With TASK, we obtain for a Si vacancy near the interface of SiO2 on 4H-SiC(11-20) (on the 4H-SiC side, 3.8 Å from interface 2, site with 4 C nearest neighbors) (remark: one site in one model; shallow levels aren't counted; the defect moves or rebonds away from this site) a thermodynamically stable charge state with E$_{F}$ at the 4H-SiC valence band maximum of 2 e and a stable charge state at the CBM of 4H-SiC of -3 e.